First-principles data

Crystal  Case  Method  Remark  Result
hydroxylated α-Al2O3 (0001) facet with bridge-bonded OH at a surface concentration of 15.3/nm²  surface O atom (bonded to 2 H and 2 Al; donating an H bond to Cl, donating an H bond to O; level with the adsorbate-free surface's top heavy atom) beside intact adsorbed Si2Cl6, at a coverage of 0.73/nm²  r2SCAN ΔSCF on r2SCAN+rVV10 geometries  its lab check passed, but had no case like this; partly dissociated, with a bond stretched by over 18%; a bond of the surface opens  BE(O 1s) relative to E_vac of the surface prior to adsorption (single-line experimental calibration) 537.65 eV; O 1s binding energy shift relative to the substrate peak 3.41 eV; O 1s XPS shift due to initial-state effects, measured from the substrate's own peak 2.70 eV; final-state (screening) contribution to the O 1s binding energy shift from the substrate line 0.71 eV
hydroxylated α-cristobalite SiO2(101) (single silanols, 4.9 OH/nm²)  surface O atom (bonded to H and Si, and to Ta of the adsorbate; level with the adsorbate-free surface's top heavy atom) beside the adsorbed product of the step O-TaCl4* + H2O → O-TaCl3(OH)* + HCl (earlier: TaCl5 binds at O-H and loses Cl as HCl), at a coverage of 0.61/nm²  HSE06 ΔSCF on r2SCAN+rVV10 geometries  its lab check passed, but had no case like this; the product may have lower forms  BE(O 1s) relative to E_vac of the surface prior to adsorption (single-line experimental calibration) 539.62 eV; O 1s binding energy shift relative to the substrate peak 1.67 eV
amorphous HfO2 with 6.7 OH groups/nm²  surface O atom (bonded to 3 Hf; 3.9 Å below the adsorbate-free surface's top heavy atom) beside reacted MoOCl4 (split into Cl3MoO (on O) and Cl (on Hf)), at a coverage of 0.84/nm²  HSE06 ΔSCF on r2SCAN+rVV10 geometries  its lab check passed, but had no case like this; one small patch, and a learned potential made the glass; other products may be lower  BE(O 1s) relative to E_vac of the surface prior to adsorption (single-line experimental calibration) 534.16 eV; O 1s binding energy shift relative to the substrate peak -0.19 eV